First-principles data

formula	case	method	remark	result
amorphous indium gallium zinc oxide with an atomic ratio of In:Ga:Zn = 4:1:1	In atom (neighbours O at 2.08, 2.13, 2.13, 2.15 and 2.35 Å; nearest metal In at 3.19 Å; 2.75 Å from the defect) at an O vacancy (charge +2; the missing O was bonded to 2 In and 2 Zn; nearest metals In at 2.0 Å, Zn at 2.4 Å, In at 2.7 Å, Zn at 2.8 Å and In at 3.4 Å)	LAK on r2SCAN geometries	such values missed their lab check, which had only other elements; a learned potential made the glass; includes a lasting rearrangement of the glass	quadrupole coupling C_Q of ¹¹⁵In -206 MHz; field-gradient asymmetry η 0.64
amorphous indium gallium zinc oxide with an atomic ratio of In:Ga:Zn = 1:3:6	In atom (bonded to 5 O; 2.55 Å from the defect) at an O vacancy holding two H (charge +2; as one H on metal and a hydroxyl; the missing O was bonded to 1 In, 1 Ga and 1 Zn; nearest metals Ga at 2.1 Å, Zn at 2.5 Å, In at 2.7 Å, Zn at 3.3 Å and Ga at 3.5 Å)	LAK on r2SCAN geometries	such values missed their lab check, which had only other elements; a learned potential made the glass	quadrupole coupling C_Q of ¹¹⁵In 229 MHz
InGaZnO4 quenched into the amorphous state at 3 K ps⁻¹	In atom (with a share of the trapped electrons; neighbours O at 2.06, 2.21, 2.41 and 2.42 Å; nearest metal In at 2.85 Å; 2.13 Å from the defect) at an O vacancy holding one H (charge -1; as H on metal; the missing O was bonded to 2 In, 1 Ga and 1 Zn; nearest metals In at 1.3 Å, In at 2.1 Å, Ga at 2.3 Å, Zn at 2.7 Å and Ga at 3.4 Å)	DFT (r2SCAN)	such values missed their lab check, which had only other elements; a learned potential made the glass; metals trap two of the electrons, and in HSE06 such forms are almost never as stable as charge +1; the sign means little, as η is near 1	quadrupole coupling C_Q of ¹¹⁵In -350 MHz; field-gradient asymmetry η 1
amorphous In-Ga-Zn oxide (In:Ga:Zn = 3:1:1)	In atom (bonded to 5 O; 2.74 Å from the defect) at interstitial H (charge +1; as a hydroxyl; nearest metals In at 2.5 Å, Ga at 2.6 Å, In at 2.7 Å, In at 2.7 Å and In at 2.8 Å)	LAK on r2SCAN geometries	such values missed their lab check, which had only other elements; a learned potential made the glass	quadrupole coupling C_Q of ¹¹⁵In 174 MHz
amorphous indium gallium zinc oxide with an atomic ratio of In:Ga:Zn = 2:1:1	In atom (bonded to 5 O; 2.70 Å from the defect) at an O vacancy (charge +2; the missing O was bonded to 2 In and 2 Zn; nearest metals Zn at 1.8 Å, Zn at 2.1 Å, In at 2.3 Å, In at 2.7 Å and Ga at 3.3 Å)	DFT (r2SCAN)	such values missed their lab check, which had only other elements; a learned potential made the glass; includes a lasting rearrangement of the glass	quadrupole coupling C_Q of ¹¹⁵In -193 MHz; field-gradient asymmetry η 0.11
amorphous indium gallium zinc oxide with an atomic ratio of In:Ga:Zn = 3:1:2	In atom (bonded to 6 O at 2.11 to 2.32 Å), defect-free, quenched sample 5	LAK on r2SCAN geometries	such values missed their lab check, which had only other elements; a learned potential made the glass	quadrupole coupling C_Q of ¹¹⁵In 123 MHz